Computed values

When Fe2Co5Ni [I4/mmm, No. 139] is calculated with r²SCAN, the bulk modulus B0 is 204 GPa.
When YSc2P3 [I4/mmm, No. 139] is calculated with PET-OMAD-S (machine-learned potential), the bulk modulus B0 is 99 GPa.
We ran PET-OMAD-S (machine-learned potential) on Li2CaPbCl6 [R3] and found that its bulk modulus B0 is 24 GPa.
When TaCo [Pnma, No. 62] is calculated with GGA-PBEsol, the bulk modulus B0 is 246 GPa.
When BaSn3S4 [Cmmm] (on the lattice of BaPb3S4) is calculated with GGA-PBEsol, the bulk modulus B0 is 46 GPa.
We ran MACE-MPA-0 (machine-learned potential) on Ba5As2OTe [P4/mmm, No. 123] (keeping the Ba5Sb2OTe lattice) and found that its bulk modulus B0 is 25 GPa.
When HfPd2In [P4/mmm, No. 123] is calculated with PET-OMat-S (machine-learned potential), the bulk modulus B0 is 132 GPa.
We ran GGA-PBEsol on body-centered cubic Mo and found that its bulk modulus B0 is 278 GPa. Measurements on it find a bulk modulus of 273 GPa (bcc).
We ran PET-OMat-S (machine-learned potential) on Li2LaNi [Cmcm] (remark: doubtful: it relaxed to a cell whose proportions differ from the given one's by over 8%) and found that its bulk modulus B0 is 34 GPa.
We ran PET-OMat-S (machine-learned potential) on Mo3Co2Ni [P-6m2, No. 187] (remark: doubtful: the cell is unstable against strain in DFT) and found that its bulk modulus B0 is 222 GPa.
When Mg2Hg3S4Se [Imm2] is calculated with PET-OMAD-S (machine-learned potential), the bulk modulus B0 is 55 GPa.
We ran PET-OMat-S+D3(BJ) (machine-learned potential) on Ca4P2HBr [R-3m] and found that its bulk modulus B0 is 34 GPa.
We ran GGA-PBEsol on Ca3Mg2Cu2P4 [P-3m1, No. 164] and found that its bulk modulus B0 is 70 GPa.
We ran MACE-MPA-0 (machine-learned potential) on Hf5CN4 [R-3m, No. 166] and found that its bulk modulus B0 is 274 GPa.
We ran MACE-MPA-0 (machine-learned potential) on FePt6Ag [P4/mmm] and found that its bulk modulus B0 is 213 GPa.
When MgHf3Pt2 [P4/mmm] is calculated with r²SCAN, the bulk modulus B0 is 141 GPa.
When YZnIn [C2/m, No. 12] is calculated with PET-OMAD-S (machine-learned potential), the bulk modulus B0 is 69 GPa.
We ran r²SCAN on NpN [Fm-3m] (remark: doubtful) and found that its bulk modulus B0 is 177 GPa.
When Sc2CuGa2 [Amm2, No. 38] is calculated with MACE-MPA-0 (machine-learned potential), the bulk modulus B0 is 80 GPa.
When Mg3Hg2S5 [I-4m2, No. 119] is calculated with PET-MAD-S 1.6 (machine-learned potential), the bulk modulus B0 is 57 GPa.
When Rb5CuO2Te [P4/mmm, No. 123] (keeping the Cs5CuO2Te lattice) is calculated with GGA-PBEsol, the bulk modulus B0 is 11 GPa.
We ran SevenNet-l3i5 (machine-learned potential) on YSe [P6_3mc, No. 186] (remark: doubtful: it relaxed to a cell whose proportions differ from the given one's by over 8%) and found that its bulk modulus B0 is 52 GPa. As measured, YSe (Fm-3m) has a bulk modulus of 82 GPa.
We ran GGA-PBEsol on RhBO3 [R-3c] and found that its bulk modulus B0 is 234 GPa.
We ran MACE-MPA-0 (machine-learned potential) on AgCu7 [Fm-3m, No. 225] and found that its bulk modulus B0 is 124 GPa.